PET-MAD-S 1.6 (machine-learned potential) predicts that Sr2Ca2Mg2P2BiSb (No. 8) has an energy of formation of -1.1 eV per atom.
HSE06 gives Ir7Rh (No. 225) a density of states within about 0.2 eV of the Fermi level of 0.790 states/eV per atom.
PBEsol predicts that Be3CdSe2Te2 (No. 160) has a lowest optical phonon at the zone centre (negative if imaginary) of 37.95 cm⁻¹, a mean electronic relative permittivity of 7.241 and a long-wavelength refractive index (mean over directions) of 2.691.
r2SCAN gives Si7C (No. 25) (uniaxial strain ∥ [010]: -2.4%) a longest distance from Si to its first shell of neighbours of 2.370 Å and a mean transverse strain of 0.477 %.
PET-OMAD-S (machine-learned potential) predicts that MgScCu3Ag (No. 160) has an energy of formation of -0.2 eV per atom.
r2SCAN predicts that Mg3SSeTe (No. 8) has a highest zone-centre vibration of the computed cell of 328.8 cm⁻¹.
TASK predicts that ordered K0.5Na0.5SnBr3 (No. 146) has a hole mass (harmonic mean over directions) of 0.649 m_e.
HSE12 gives InCu2Sn4 (No. 166) (biaxially strained by -2% in the (11-20) plane) a volume of 23 Å³ per atom.
HSE12 gives Ti2CO (No. 160) a lowest optical phonon at the zone centre (negative if imaginary) of 234.7 cm⁻¹.
SCAN+rVV10 gives AsNO (No. 9) (at the lattice parameters of PNO) a calculated smallest direct gap of 3.786 eV.
BEEF-vdW gives PtNi2Al3 (P4/mmm) a lowest optical phonon at the zone centre (negative if imaginary) of 89.01 cm⁻¹.
LDA predicts that La2AuCu (No. 225) has a density of states within about 0.2 eV of the Fermi level of 0.962 states/eV per atom and a mean Fermi velocity of 3.596 10⁵ m/s.